B<sub>2</sub>Ir<sub>2</sub>Ru (P6<sub>3</sub>/mmc, hexagonal) was studied in r²SCAN, where its states at Fermi level equals 0.51 per eV per atom.